Calculated properties

4H-SiC [P63mc], F on C's site next to Mg on Si's site, 4H polytype, charge 0, spin 1/2, on the hexagonal site of C and the quasi-cubic site of Si, about C1 symmetry by PBEsol on HSE06 geometries (remark: this charge is never the stable one) -> spin population summed over all C atoms 0.26 electrons, spin population summed over all F atoms 0.10 electrons, spin population summed over all Mg atoms 0.03 electrons, spin population summed over all Si atoms 0.61 electrons